YV2Ge2 (I4/mmm, tetragonal) | r²SCAN (remark: doubtful) | ħω_p,c: 1.055 eV
Ag2AuZn3 (R-3m) | GGA-PBEsol (remark: doubtful) | ħω_p,c: 7.050 eV
SrZrAg2Zn2 (P-3m1, trigonal) | r²SCAN (remark: doubtful) | ħω_p,c: 2.030 eV | ρ0 × λ (∥ c): 48.80 10⁻¹⁶ Ω m²
Zr2AsP (R3m, rhombohedral) | GGA-PBEsol (remark: doubtful) | ħω_p,c: 1.175 eV | ρ0 × λ (∥ c): 121.1 10⁻¹⁶ Ω m²
Pt3Zn (I4/mmm) | GGA-PBEsol (remark: doubtful) | ħω_p,c: 4.287 eV
HfTiNbPd (P4mm) | r²SCAN (remark: doubtful) | ħω_p,c: 3.860 eV | ρ0 × λ (∥ c): 16.47 10⁻¹⁶ Ω m²
RhPdZnGa (P4mm, tetragonal) | BEEF-vdW (remark: doubtful) | ħω_p,c: 4.442 eV
SrSc3Zn2 (P4/mmm, tetragonal) | r²SCAN (remark: doubtful) | ħω_p,c: 2.882 eV
La3Ga (I4/mmm, tetragonal) | r²SCAN (remark: doubtful) | ħω_p,c: 4.391 eV
SrAu2Al (R-3m, rhombohedral) | GGA-PBEsol (remark: doubtful) | ħω_p,c: 3.071 eV | ρ0 × λ (∥ c): 36.83 10⁻¹⁶ Ω m²
LaNi2Mg (R-3m, rhombohedral), lattice parameters set to LaNi2In values | GGA-PBEsol (remark: doubtful) | ħω_p,c: 2.770 eV
Ba2SrCa (P4mm) | AM05 (remark: doubtful) | ħω_p,c: 2.122 eV
IrAgSn4 (P4/mmm, tetragonal) | r²SCAN (remark: doubtful) | ħω_p,c: 5.995 eV
Zr5Cd (P4/mmm, tetragonal) | r²SCAN (remark: doubtful) | ħω_p,c: 3.305 eV
SrAuSn3 (I4mm, tetragonal) | r²SCAN (remark: doubtful) | ħω_p,c: 2.075 eV
SrAu2Sn (R-3m) | r²SCAN (remark: doubtful) | ħω_p,c: 2.167 eV | ρ0 × λ (∥ c): 83.44 10⁻¹⁶ Ω m²
TiPdCuAu (I-4m2) | r²SCAN | ħω_p,c: 2.470 eV | ρ0λ averaged over transport directions: 14.44 10⁻¹⁶ Ω m² | product of resistivity and electron mean free path in the ab plane: 11.13 10⁻¹⁶ Ω m² | ρ0 × λ (∥ c): 35.61 10⁻¹⁶ Ω m²
SrAuSi3 (I4mm, tetragonal) | r²SCAN (remark: doubtful) | ħω_p,c: 2.412 eV
Sr2AuAl (R3m, rhombohedral) | r²SCAN (remark: doubtful) | ħω_p,c: 2.935 eV
Zr2GaC (R-3m, rhombohedral) | GGA-PBEsol | ħω_p,c: 2.664 eV | ρ0λ averaged over transport directions: 17.04 10⁻¹⁶ Ω m² | product of resistivity and electron mean free path in the ab plane: 13.30 10⁻¹⁶ Ω m² | ρ0 × λ (∥ c): 38.86 10⁻¹⁶ Ω m² | structural energy difference relative to the R3m form: -17.48 meV atom⁻¹ | Hill-averaged Poisson ratio: 0.246
LaZnAs (P3m1) | GGA-PBEsol (remark: doubtful) | ħω_p,c: 1.174 eV
SrSi2 (P63mc, hexagonal), lattice parameters set to BaSi2 values | r²SCAN (remark: doubtful) | ħω_p,c: 1.889 eV | ρ0 × λ (∥ c): 99.67 10⁻¹⁶ Ω m²
WGeSi (I4mm) | GGA-PBEsol | ħω_p,c: 3.122 eV | ρ0λ averaged over transport directions: 43.29 10⁻¹⁶ Ω m² | product of resistivity and electron mean free path in the ab plane: 49.14 10⁻¹⁶ Ω m² | ρ0 × λ (∥ c): 34.96 10⁻¹⁶ Ω m² | Hill-averaged Poisson ratio: 0.186 | polycrystalline longitudinal elastic wave velocity vl: 6.237 km/s
LaCuSb (P-6m2, hexagonal) | GGA-PBEsol | ħω_p,c: 2.956 eV | ρ0λ averaged over transport directions: 17.05 10⁻¹⁶ Ω m² | product of resistivity and electron mean free path in the ab plane: 17.20 10⁻¹⁶ Ω m² | ρ0 × λ (∥ c): 16.75 10⁻¹⁶ Ω m² | Hill-averaged Poisson ratio: 0.237 | polycrystalline longitudinal elastic wave velocity vl: 4.491 km/s
Ca2PdAuP2 (P-6m2, hexagonal) | GGA-PBEsol (remark: doubtful: two programs disagree under PBEsol) | ħω_p,c: 0.262 eV | ρ0 × λ (∥ c): 2392 10⁻¹⁶ Ω m²
CaYSb (P4/nmm, tetragonal), lattice parameters set to CaScSb values | GGA-PBEsol (remark: doubtful) | ħω_p,c: 1.638 eV | ρ0 × λ (∥ c): 38.84 10⁻¹⁶ Ω m²
Nb2AsP (R3m) | r²SCAN (remark: doubtful) | ħω_p,c: 6.181 eV | ρ0 × λ (∥ c): 6.567 10⁻¹⁶ Ω m²
ScTaB4 (P6/mmm), on the lattice of ScVB4 | GGA-PBEsol (remark: doubtful) | ħω_p,c: 3.687 eV
WCoCuAl (P4mm, tetragonal) | GGA-PBEsol | ħω_p,c: 4.567 eV | ρ0λ averaged over transport directions: 11.99 10⁻¹⁶ Ω m² | product of resistivity and electron mean free path in the ab plane: 12.49 10⁻¹⁶ Ω m² | ρ0 × λ (∥ c): 11.09 10⁻¹⁶ Ω m² | Hill-averaged Poisson ratio: 0.314 | polycrystalline longitudinal elastic wave velocity vl: 5.556 km/s
AgPt (P4/nmm, tetragonal), lattice parameters set to RuPt values | r²SCAN (remark: doubtful) | ħω_p,c: 4.957 eV
BaAlIn3 (I4mm), on the lattice of BaMgIn3 | GGA-PBEsol (remark: doubtful) | ħω_p,c: 2.955 eV
NbW2Au3 (P4/mmm, tetragonal), lattice parameters set to NbW2Ir3 values | r²SCAN (remark: doubtful) | ħω_p,c: 4.997 eV | ρ0 × λ (∥ c): 15.92 10⁻¹⁶ Ω m²